Within r2SCAN ΔSCF on r2SCAN+rVV10 geometries, a surface Al atom (bonded to 2 F and O, and to F of the adsorbate; 0.2 Å below the adsorbate-free surface's top heavy atom) beside intact adsorbed BF3 on amorphous Al2O3 surface at a coverage of 7.2 F atoms per nm² (adsorbate coverage of 0.90 per nm²) (remark: its lab check passed, but had no case like this; one small patch, and a learned potential made the glass; the surface is metastable, as it has a lower form; a bond of the surface opens) is found to have a ΔEB(Al 2p3/2) relative to the substrate line of 0.13 eV, an Al 2p3/2 initial-state shift vs. the substrate line of -0.79 eV and a final-state (screening) contribution to the Al 2p3/2 binding energy shift from the substrate line of 0.92 eV.